DFT results

* Ag2PdCr2S6 (C2/m): DFT (r2SCAN) max. phonon frequency 393 1/cm, highest longitudinal-optic mode frequency at the Brillouin zone centre 393 1/cm, average phonon wavenumber 224 1/cm, Debye temperature Θ_D based on the mean phonon frequency ⟨ω⟩ 431 K, width of the widest forbidden frequency range between phonon bands 0 1/cm, zero-point energy (ZPE) 41.7 meV atom⁻¹
* Pb2NbO2(SeO3)2Cl (P21): DFT (r2SCAN) (remark: signs depend on the cell's orientation) piezoelectric coefficient d34 0.8 pC/N, piezoelectric coefficient d36 2.2 pC/N
* VF2 (P42/mnm): r2SCAN+U mean V on-site force constant 250 N/m, mean F on-site force constant 124 N/m
* Ba2SiSe4 (P21/m), at 600 K: r2SCAN+rVV10 ω at 50% κ_ph accumulation (100 nm grains) 32 1/cm, ω at 90% κ_ph accumulation (100 nm grains) 116 1/cm